crystal	space group	functional	computed band gap [eV]
NbTa$_2$VC$_4$	Pmmm, No. 47	HSE06 hybrid DFT	0.00